Q: What does r2SCAN+rVV10 give for a Cl atom (bonded to Al, and to Zn of the surface; Cl-Al 2.46 Å, Cl-surface Zn 2.63 Å) of intact adsorbed AlCl3 on hydroxylated wurtzite ZnO(0001), with 5.6 bridging OH per nm² (coverage 0.92 per nm²) (remark: the slab has an unscreened polarization field; partly dissociated, with a bond stretched by over 18%; at best metastable, as a reacted form is lower; a bond of the surface opens)?
A: The height z (z = 0 at the top heavy atom of the adsorbate-free surface) is 1.5 Å.

Q: What does r2SCAN+rVV10 give for a C atom (bonded to O and Co; C-O 1.18 Å, C-Co 1.67 Å) of intact adsorbed CoCp(CO)2 on monoclinic HfO2 (-111) surface after fluorination (18.3 × 10¹⁴ F atoms/cm²) (at a coverage of 0.76/nm²) (remark: the surface is metastable, as it has a lower form; a bond of the surface opens)?
A: The height z (z = 0 at the top heavy atom of the adsorbate-free surface) is 1.0 Å.

Q: What does r2SCAN+rVV10 give for a C atom (bonded to N and 2 C; C-N 1.35 Å, C-C 1.40 to 1.41 Å) of intact adsorbed benzotriazole on bare anatase TiO2(101) (coverage 0.86 per nm²)?
A: The height z (z = 0 at the top heavy atom of the adsorbate-free surface) is 2.9 Å.

Task: estimate the r2SCAN+rVV10 result for an N atom (in C2H6N; bonded to 2 C, and to Zr of the surface; N-C 1.43 to 1.45 Å, N-surface Zr 2.13 Å) of the adsorbed product of the step Hf(NMe2)3* → Hf(NMe2)2* + NMe2* (earlier: Hf(NMe2)4 dissociates at its bond to NMe2) on bare monoclinic ZrO2(-111) (coverage 0.75 per nm²) (remark: the product may have lower forms).
Answer: height z (z = 0 at the top heavy atom of the adsorbate-free surface) 1.0 Å